First-principles data

compound	space group	method	workfunction [eV]
MnMoO$_4$(100) surface	I4$_1$md	DFT-r2SCAN	5.25